Simulation summary

formula, space group, functional, remark, result
GaCo₂PtSc₄, R3̄m, PET-OMat-S (machine-learned potential), -, "c44 40.37 GPa; Poisson's ratio (Voigt–Reuss–Hill average) 0.314; longitudinal sound speed in the polycrystalline material 4.901 km/s; speed of sound (shear waves, polycrystal) 2.554 km/s; ΘD (elastic) 331.0 K"
Al₃In₂P₅, R3m, SevenNet-l3i5+D3(BJ) (machine-learned potential), -, "c44 27.95 GPa; Poisson's ratio (Voigt–Reuss–Hill average) 0.292; empirically predicted hardness HV 5.163 GPa; longitudinal sound speed in the polycrystalline material 5.766 km/s; speed of sound (shear waves, polycrystal) 3.127 km/s; ΘD (elastic) 370.1 K"
Ru₄Ti₃Sb, R3̄m, SevenNet-0 (machine-learned potential), -, "c44 42.88 GPa; Poisson's ratio (Voigt–Reuss–Hill average) 0.395; longitudinal sound speed in the polycrystalline material 5.394 km/s; speed of sound (shear waves, polycrystal) 2.243 km/s; ΘD (elastic) 305.4 K"
Al₂Co₈MoTa, P3m1, DFT-r2SCAN, doubtful, "c44 22.53 GPa; Poisson's ratio (Voigt–Reuss–Hill average) 0.411; longitudinal sound speed in the polycrystalline material 5.021 km/s; speed of sound (shear waves, polycrystal) 1.951 km/s; ΘD (elastic) 285.4 K"
Rb₂Sn₂PBi, P3m1, SevenNet-l3i5 (machine-learned potential), -, "c44 7.28 GPa; Poisson's ratio (Voigt–Reuss–Hill average) 0.313; longitudinal sound speed in the polycrystalline material 2.305 km/s; speed of sound (shear waves, polycrystal) 1.203 km/s; ΘD (elastic) 120.1 K"
Cu₂Co, P3̄m1, PET-OMat-S (machine-learned potential), -, "c44 50.82 GPa; Poisson's ratio (Voigt–Reuss–Hill average) 0.325; longitudinal sound speed in the polycrystalline material 5.165 km/s; speed of sound (shear waves, polycrystal) 2.631 km/s; ΘD (elastic) 389.3 K"
B₂Al₃N₄P, I4̄m2, PET-OMAD-S (machine-learned potential), -, "c44 163.0 GPa; Poisson's ratio (Voigt–Reuss–Hill average) 0.233; empirically predicted hardness HV 19.54 GPa; longitudinal sound speed in the polycrystalline material 10.76 km/s; speed of sound (shear waves, polycrystal) 6.350 km/s; ΘD (elastic) 978.6 K"
InCdLi₂, Fm3̄m, DFT (LDA), -, c44 53.22 GPa; Poisson's ratio (Voigt–Reuss–Hill average) 0.239
Y3CoZn2, P4/mmm, MACE-MPA-0 (machine-learned potential), -, "c44 33.82 GPa; Poisson's ratio (Voigt–Reuss–Hill average) 0.283; longitudinal sound speed in the polycrystalline material 4.407 km/s; speed of sound (shear waves, polycrystal) 2.425 km/s; ΘD (elastic) 289.3 K"
NaAuTe, P63/mmc, DFT-r2SCAN, -, "c44 5.76 GPa; Poisson's ratio (Voigt–Reuss–Hill average) 0.340; longitudinal sound speed in the polycrystalline material 2.703 km/s; speed of sound (shear waves, polycrystal) 1.330 km/s; ΘD (elastic) 148.8 K"
Ga6AlN6Sb, R3m, PET-MAD-S 1.6 (machine-learned potential), -, c44 16.67 GPa; Poisson's ratio (Voigt–Reuss–Hill average) 0.317
Ni3Tl2SeS, R3m, MACE-MPA-0 (machine-learned potential), -, "c44 19.55 GPa; Poisson's ratio (Voigt–Reuss–Hill average) 0.273; longitudinal sound speed in the polycrystalline material 2.518 km/s; speed of sound (shear waves, polycrystal) 1.407 km/s; ΘD (elastic) 175.1 K"